{"formula": "Ti", "case": "(0001)-oriented film, ≈14 Å thick, Ti → Nb substitution at the outermost Ti sites", "xc": "DFT (PBE)", "average DOS within approximately ±0.2 eV of the Fermi level [states/eV per atom]": 1.716}
{"formula": "SnPbSi4Ge6", "sg": "C222", "xc": "DFT (PBE)", "atomic volume [Å³/atom]": 24.8}